crystal	case	method	VBM depth below vacuum [eV]
aragonite-type SrCO₃	(1 0 1) surface	r2SCAN meta-GGA	5.53